Calculated properties

TiN (F$\bar{4}$3m) by optB88-vdW -> DOS within ~0.2 eV of E$_{F}$ 0.450 states/eV per atom, avg. Fermi velocity v$_{F}$ 4.872 10⁵ m/s